Calculated properties

C54 TiGe2, -0.75% uniaxial strain along [010] by MACE-MPA-0 (machine-learned potential) => energy difference ΔE with respect to the unstrained lattice 0.701 meV per atom, σ_uniaxial (tensile > 0) -1.872 GPa
WS2, sheet, -1.5% biaxial strain in its plane by DFT-LDA => energy difference ΔE with respect to the unstrained lattice 8.242 meV per atom, average in-plane stress (tensile positive) -3.060 N/m
CdHgZn2S4 [P3m1], +2% biaxial strain in the (10-10) plane, other dimensions held by DFT (PBEsol) => energy difference ΔE with respect to the unstrained lattice 8.289 meV per atom, average of the two in-plane principal stresses (tension taken as positive) 2.894 GPa
TiTaS2Te2, sheet, -1% biaxial strain in its plane by SevenNet-l3i5 (machine-learned potential) => energy difference ΔE with respect to the unstrained lattice 1.458 meV per atom, average in-plane stress (tensile positive) -0.658 N/m
Mg4SeTe3 [Cm], +1.5% biaxial strain in the (001) plane by DFT (PBEsol) => energy difference ΔE with respect to the unstrained lattice 1.665 meV per atom, average of the two in-plane principal stresses (tension taken as positive) 0.642 GPa
In6AsSb5 [P3m1], +3% biaxial strain in the (0001) plane by PBEsol+D3(BJ) => energy difference ΔE with respect to the unstrained lattice 16.46 meV per atom, average of the two in-plane principal stresses (tension taken as positive) 2.575 GPa
InGaPAs [P3m1], +3% biaxial strain in the (0001) plane by SevenNet-l3i5 (machine-learned potential) => energy difference ΔE with respect to the unstrained lattice 15.37 meV per atom, average of the two in-plane principal stresses (tension taken as positive) 3.111 GPa
BaSrZrTiO6 [Pmm2], +1.5% uniaxial strain along [001] by DFT (PBEsol) => energy difference ΔE with respect to the unstrained lattice 1.363 meV per atom, σ_uniaxial (tensile > 0) 2.264 GPa
ZrO2 [P42/nmc], +2.4% biaxial strain in the (001) plane by rigid-ion Morse (force field) (remark: doubtful) => energy difference ΔE with respect to the unstrained lattice 28.09 meV per atom, average of the two in-plane principal stresses (tension taken as positive) 16.30 GPa
Mn4GaAlB4 [Cmmm], -1% biaxial strain in the (010) plane by MACE-MPA-0 (machine-learned potential) => energy difference ΔE with respect to the unstrained lattice 2.189 meV per atom, average of the two in-plane principal stresses (tension taken as positive) -3.894 GPa
hexagonal La2O3 [P-3m1], -2.4% biaxial strain in the (0001) plane by MS2 => energy difference ΔE with respect to the unstrained lattice 14.85 meV per atom, average of the two in-plane principal stresses (tension taken as positive) -6.165 GPa
GaCrP [P-62m], +1.6% uniaxial strain along [1-100], other dimensions held by MACE-MPA-0 (machine-learned potential) => energy difference ΔE with respect to the unstrained lattice 0.929 meV per atom, σ_uniaxial (tensile > 0) 1.367 GPa
GaAlO3 [Cm], +2% biaxial strain in the (100) plane by SevenNet-l3i5 (machine-learned potential) => energy difference ΔE with respect to the unstrained lattice 6.465 meV per atom, average of the two in-plane principal stresses (tension taken as positive) 4.959 GPa
monoclinic Cr3Se4, +1% uniaxial strain along [010] by MACE-MPA-0 (machine-learned potential) => energy difference ΔE with respect to the unstrained lattice 0.555 meV per atom, σ_uniaxial (tensile > 0) 0.874 GPa
stannite Cu2CdSnS4 [I-42m], -2.4% biaxial strain in the (001) plane by DFT (PBEsol) => energy difference ΔE with respect to the unstrained lattice 6.034 meV per atom, average of the two in-plane principal stresses (tension taken as positive) -1.891 GPa
B2 RuAl, -3% biaxial strain in the (001) plane by CHGNet 0.3.0 (machine-learned potential) => energy difference ΔE with respect to the unstrained lattice 17.27 meV per atom, average of the two in-plane principal stresses (tension taken as positive) -6.840 GPa